DFT results

compound, space group, method, average volume per atom [Å³ per atom]
CaMgH4, "P21/m, #11", MACE-MPA-0 (machine-learned potential), 10.8